Within HSE, the (001) surface of BaAg2HfSe4 (space group I222) (12.7 Å film) is found to have an electron affinity of 3.42 eV.
Within r²SCAN, the (001) surface of Ti2Cr2C3 (space group C2/m) (9.6 Å film) (remark: doubtful) is found to have a work function of 3.93 eV.